Calculated properties

fluorinated monoclinic HfO2(-111), with 18.3 F per nm², surface Hf atom (bonded to 3 O, 4 F and H; 2.2 Å below the adsorbate-free surface's top heavy atom) beside intact adsorbed Si2H6, coverage 0.76 per nm² by r2SCAN+rVV10 (remark: the surface is metastable, as it has a lower form) -> min. Hf-O bond distance 1.96 Å, length of the longest hafnium–oxygen bond 2.25 Å, min. Hf-F bond distance 2.03 Å, length of the longest hafnium–fluorine bond 2.37 Å, d_Hf-H 2.27 Å